Calculated properties

Formula  System  Functional  Remark  NQCC C_Q for Ga-71 [MHz]
InGaZnO4 (amorphous, low density, 5.24 g/cm³)  Ga atom (bonded to 5 O at 1.84 to 2.08 Å), quenched sample no. 4, free of defects  HSE06 on r²SCAN geometries  such values missed their lab check; a learned potential made the glass  11.5